Simulation summary

InGa4As3Sb2 (space group R3m), (11-20) surface, 6.3 Å film
functional: r2SCAN
IP: 5.1 eV